We ran RPBE//rev-vdW-DF2 on the dissociation of adsorbed SiF₃CH₃ into adsorbed SiF₂CH₃ and F on W(110) (remark: DFT didn't follow the whole path) and found that its TS energy vs. gas-phase reactant is 0.85 eV.

When RhH(CO)₄* → RhH(CO)₃* + CO* on Rh(111) is calculated with optB88-vdW//rev-vdW-DF2 (remark: the same calculation in rev-vdW-DF2 missed its lab check; the barrier may be far too high, as the path may not begin at the reactant's lowest pose; it probably has a faster way to split), the TS energy vs. gas-phase reactant is -3.36 eV.

We ran optB88-vdW//rev-vdW-DF2 on the reaction N2H4* → 2 NH2* on Mo(110) precovered with 1.7 PhEt per nm² (1.75 nm² cell, PhEt: ethylbenzene) (remark: the same calculation in rev-vdW-DF2 missed its lab check on clean surfaces' barriers; the search may have missed a lower arrangement of the layer; any barrier to entering the layer is left out) and found that its TS energy vs. gas-phase reactant is -1.03 eV.

When NH₃* dissociation to NH₂* + H* on CH₂CHCHCH₂/Ru(0001) with 2.0 CH₂CHCHCH₂ species/nm² (cell cross-section 1.02 nm^2) is calculated with RPBE//rev-vdW-DF2 (remark: any barrier to entering the layer is left out), the TS energy vs. gas-phase reactant is 1.01 eV.

When SiH(CH₃)₃* → Si(CH₃)₃* + H* on Ir(111) precovered with 11.6 F/nm² (cell cross-section 1.03 nm^2) is calculated with r2SCAN+rVV10//rev-vdW-DF2 (remark: the same calculation in rev-vdW-DF2 missed its lab check on clean surfaces' barriers; any barrier to entering the layer is left out; the top lies below the separated reactants or products), the TS energy vs. gas-phase reactant is -2.78 eV.

When the reaction SiCl2(CH3)2* → SiCl(CH3)2* + Cl* on Ni(111) is calculated with RPBE//rev-vdW-DF2 (remark: further bonds break past the saddle), the TS energy vs. gas-phase reactant is 1.29 eV.

We ran rev-vdW-DF2 on the reaction NbH3Cp2* → NbH2Cp2* + H* on Si-terminated NbSi2(10-12) precovered with 4.9 I per nm² (cell cross-section 2.05 nm^2) (remark: this method missed its lab check on clean surfaces' barriers; the barrier may be far too high, as the path may not begin at the reactant's lowest pose; the layer rearranges into a higher form than its reference, and a lower one may exist) and found that its TS energy vs. gas-phase reactant is 0.76 eV and its transition-state destabilisation relative to the clean surface, both energies referenced to the gas (positive = less stable) is 1.98 eV.

We ran RPBE//rev-vdW-DF2 on Si₂Cl₆_ads → 2 SiCl₃_ads on PtSi(011) (Si-term., b < a < c) (remark: DFT didn't follow the whole path) and found that its TS energy vs. gas-phase reactant is 1.29 eV.

When the reaction SiH2Br2* → SiH2Br* + Br* on Si-terminated tetragonal WSi2(112) is calculated with RPBE//rev-vdW-DF2, the TS energy vs. gas-phase reactant is 0.44 eV.

We ran rev-vdW-DF2 on the dissociation of adsorbed Si₃H₈ into adsorbed SiH₃SiHSiH₃ and adsorbed H on the Si-terminated (021) surface of C49-TiSi₂ (indexed with a < c < b) (remark: this method missed its lab check; further bonds break past the saddle) and found that its TS energy vs. gas-phase reactant is -1.01 eV.

When *CH₃CH₂CH₃ → *CH₃CHCH₃ + *H on the N/Ti-terminated TiN(100) facet is calculated with RPBE//rev-vdW-DF2, the TS energy vs. gas-phase reactant is 2.01 eV.

When *AlHI₂ → *AlHI + *I on the Al/Rh-terminated RhAl(110) facet is calculated with optB88-vdW//rev-vdW-DF2 (remark: the same calculation in rev-vdW-DF2 missed its lab check), the TS energy vs. gas-phase reactant is -2.86 eV.

We ran RPBE//rev-vdW-DF2 on the reaction Ti(N(CH3)2)4* → Ti(N(CH3)2)3* + N(CH3)2* on Al-terminated γ-TiAl(110) and found that its TS energy vs. gas-phase reactant is 0.72 eV.

We ran RPBE//rev-vdW-DF2 on the reaction Al(CH3CH(CH2)CH3)2(Me-amd)* → Al(CH3CH(CH2)CH3)(Me-amd)* + CH3CH(CH2)CH3* on Al/Sc-terminated Al3Sc(111) (Me-amd: N,N'-dimethylacetamidinate) and found that its TS energy vs. gas-phase reactant is 1.48 eV.

When Al(C₂H₅)₃(ads) → Al(C₂H₅)₂(ads) + C₂H₅(ads) on θ-CuAl₂(001) (Al-terminated, Cl precoverage 8.2 nm⁻²) (cell cross-section 1.46 nm^2) is calculated with optB88-vdW//rev-vdW-DF2 (remark: the same calculation in rev-vdW-DF2 missed its lab check on clean surfaces' barriers; the surface itself rearranges; any barrier to entering the layer is left out), the TS energy vs. gas-phase reactant is -0.45 eV.

We ran RPBE//rev-vdW-DF2 on the reaction SiCl2I2* → SiCl2I* + I* on Si-terminated TaSi2(10-12) and found that its TS energy vs. gas-phase reactant is 0.64 eV.